DFT results

| Formula | System | Functional | Remark | Isotropic hyperfine coupling A_iso of the ⁷³Ge nucleus [MHz] | Anisotropic ⁷³Ge hyperfine coupling constant b (A∥ = a + 2b) [MHz] |
|---|---|---|---|---|---|
| Ge | bismuth–carbon complex (Bi_Ge–C_Ge), at the measured lattice, charge 0, spin 1/2, about C3v symmetry, nucleus: Ge with 4 Ge at 2.44 to 2.46 Å, 3.65 Å from the atom with the most spin, mean of 3 alike | DFT-HSE06 | the isotropic part lacks core polarization | -7.70 | -0.50 |